Simulation summary

ThAl4C4 (I4/m), holes; HSE06 + spin-orbit coupling; Seebeck coefficient at 300 K (doping 1e+18 per cm³): 480 μV/K; Seebeck coefficient at 300 K (doping 1e+19 per cm³): 295 μV/K; Seebeck coefficient at 300 K (doping 1e+20 per cm³): 158 μV/K; Seebeck coefficient at 300 K (doping 1e+21 per cm³): 64 μV/K